Cd4TeSe3 in Pmm2 by G0W0@r2SCAN → complexity factor of the electrons by G0W0 0.9, electron mass by G0W0, in the lightest direction 0.11 mₑ, electron mass by G0W0, in the heaviest direction 0.11 mₑ, assured complexity factor of the electrons by G0W0 0.9, assured density-of-states mass of the electrons by G0W0 0.11 mₑ
AgInGeSe4 in I-4 by G0W0@r2SCAN → complexity factor of the electrons by G0W0 0.9, electron mass by G0W0, in the lightest direction 0.15 mₑ, electron mass by G0W0, in the heaviest direction 0.18 mₑ, assured complexity factor of the electrons by G0W0 0.9, assured density-of-states mass of the electrons by G0W0 0.16 mₑ
BiInSe in Pnma, no. 62 by G0W0@r2SCAN → complexity factor of the electrons by G0W0 2, electron mass by G0W0, in the lightest direction 0.10 mₑ, electron mass by G0W0, in the heaviest direction 0.22 mₑ, assured complexity factor of the electrons by G0W0 2, assured density-of-states mass of the electrons by G0W0 0.22 mₑ
wolframite-type ScTaO4 in P2/c by G0W0@r2SCAN → complexity factor of the electrons by G0W0 3.1, electron mass by G0W0, in the lightest direction 1.95 mₑ, electron mass by G0W0, in the heaviest direction 2.94 mₑ, assured complexity factor of the electrons by G0W0 2, assured density-of-states mass of the electrons by G0W0 2.54 mₑ
B-Nb2O5 in C2/c, no. 15 by G0W0@r2SCAN → complexity factor of the electrons by G0W0 3.1, electron mass by G0W0, in the lightest direction 0.58 mₑ, electron mass by G0W0, in the heaviest direction 3.22 mₑ, assured complexity factor of the electrons by G0W0 3.1, assured density-of-states mass of the electrons by G0W0 2.67 mₑ
cubic pyrochlore Bi2Ti2O7 by G0W0@r2SCAN → complexity factor of the electrons by G0W0 3.6, electron mass by G0W0, in the lightest direction 0.69 mₑ, electron mass by G0W0, in the heaviest direction 0.69 mₑ, assured complexity factor of the electrons by G0W0 3.6, assured density-of-states mass of the electrons by G0W0 1.63 mₑ
As2Te2Se in R-3m, no. 166 by G0W0@r2SCAN → complexity factor of the electrons by G0W0 1.3, electron mass by G0W0, in the lightest direction 0.09 mₑ, electron mass by G0W0, in the heaviest direction 0.62 mₑ, assured complexity factor of the electrons by G0W0 1.3, assured density-of-states mass of the electrons by G0W0 0.14 mₑ
SrNb2O4 in Pbcm by G0W0@r2SCAN → complexity factor of the electrons by G0W0 6.6, electron mass by G0W0, in the lightest direction 0.73 mₑ, electron mass by G0W0, in the heaviest direction 0.91 mₑ, assured complexity factor of the electrons by G0W0 4.5, assured density-of-states mass of the electrons by G0W0 2.14 mₑ
Cd2SnSiP4 in I-4, no. 82 by G0W0@r2SCAN → complexity factor of the electrons by G0W0 0.9, electron mass by G0W0, in the lightest direction 0.14 mₑ, electron mass by G0W0, in the heaviest direction 0.20 mₑ, assured complexity factor of the electrons by G0W0 0.9, assured density-of-states mass of the electrons by G0W0 0.15 mₑ
Ag2CdGeSe4 in Pna2_1, no. 33 by G0W0@r2SCAN → complexity factor of the electrons by G0W0 0.9, electron mass by G0W0, in the lightest direction 0.11 mₑ, electron mass by G0W0, in the heaviest direction 0.12 mₑ, assured complexity factor of the electrons by G0W0 0.9, assured density-of-states mass of the electrons by G0W0 0.11 mₑ